Calculated properties

With MS0, we obtain for Fe2NiRu5 [I4/mmm, tetragonal] (remark: doubtful: it includes the strain energy of another functional's geometry) an E_f of 0.26 eV atom⁻¹. Calculations on IrNi2Ru3 [P3m1, trigonal] with RPA@PBEsol (remark: doubtful: it includes the strain energy of another functional's geometry) yield an E_f of 0.03 eV atom⁻¹. With DFT-PBEsol, we obtain for C3Ta2Zr [Immm, orthorhombic] an E_f of -0.79 eV atom⁻¹. Calculations on Ca3La4O9 [R32, rhombohedral] with DFT (LDA) (remark: doubtful: it includes the strain energy of another functional's geometry) yield an E_f of -3.42 eV atom⁻¹. Calculations on LaAu2ZnAl [I-4m2] with DFT-PBEsol yield an E_f of -0.64 eV atom⁻¹. With PET-OMAD-S (machine-learned potential), we obtain for CaIr2SiSn [I4mm, tetragonal] an E_f of -0.67 eV atom⁻¹. Calculations on Ag3KSe4Zr [P-43m, cubic] with hybrid DFT (HSE06) yield an E_f of -0.89 eV atom⁻¹. With DFT (r2SCAN), we obtain for Fe4PdTi [F-43m, cubic] (remark: doubtful) an E_f of -0.13 eV atom⁻¹. Calculations on Al4CoPt2 [R-3m, rhombohedral] with hybrid DFT (HSE06) yield an E_f of -0.96 eV atom⁻¹. With r2SCAN+rVV10, we obtain for ClMgO [C2/m, monoclinic] (remark: doubtful: it includes the strain energy of another functional's geometry) an E_f of -1.99 eV atom⁻¹. Calculations on PtCu2Al [P4/mmm] with DFT (r2SCAN) yield an E_f of -0.50 eV atom⁻¹. With hybrid DFT (HSE06), we obtain for Nb2C (diniobium carbide) [Pnnm, orthorhombic] (remark: doubtful: it includes the strain energy of another functional's geometry) an E_f of -0.67 eV atom⁻¹. Experiment gives Nb2C (phase not stated) a formation enthalpy of -186.3 kJ/mol (298 K).